DFT results

With r²SCAN+rVV10, we obtain for ordered In0.875Al0.125P (space group F-43m) (remark: without LO-TO splitting) a top zone-centre optical mode of 383 cm^-1.
Calculations on Au2LaO4 (space group C2/c) with DFT-r2SCAN (remark: without LO-TO splitting) yield a top zone-centre optical mode of 562 cm^-1.
Calculations on Ca2MoN3 (space group P-1) with DFT-r2SCAN (remark: without LO-TO splitting) yield a top zone-centre optical mode of 900 cm^-1.
With r²SCAN+rVV10, we obtain for dicesium cerium hexachloride (Cs2CeCl6) (space group P-3m1) (remark: without LO-TO splitting) a top zone-centre optical mode of 291 cm^-1.
With DFT-r2SCAN, we obtain for Ba2IrTaO6 (space group Fm-3m) (remark: without LO-TO splitting) a top zone-centre optical mode of 807 cm^-1.
Calculations on Ru4YLaP4 (space group P4/mmm) with DFT-r2SCAN (remark: without LO-TO splitting) yield a top zone-centre optical mode of 405 cm^-1.
Calculations on MgAu2F8 (space group P21/c) with DFT-r2SCAN (remark: without LO-TO splitting) yield a top zone-centre optical mode of 653 cm^-1.
Calculations on CaIn2TiO6 (space group R3) with DFT-r2SCAN (remark: without LO-TO splitting) yield a top zone-centre optical mode of 644 cm^-1.